First-principles data

Calculations on the reaction Hf-O + H2O → Hf-OH + H-O of one molecule with one Hf-O bond in amorphous HfO₂ network (one typical site: 2.2 Å bond, attacked Hf with 6 O neighbors, leaving O with 4 Hf neighbors, angles to the bond 99°, 102° and 105°) with PBE0-D3(BJ) on r²SCAN+rVV10 geometries (remark: a learned potential made the glass; the attacked bond doesn't fully break) yield a theoretical gap of the cell at Γ (in the product) of 6.09 eV.
Calculations on a free-standing (111) nanofilm (thickness 0.74 nm) of NiAl in Pm3̄m, #221 (9 atomic layers thick, Al-terminated top and bottom, top side covered with 7.1 ordered O adatoms per nm²) with RPBE on rescaled r²SCAN geometries (remark: this method missed its lab check on elements' work functions) yield a work function (mean of the top and bottom faces) of 3.92 eV.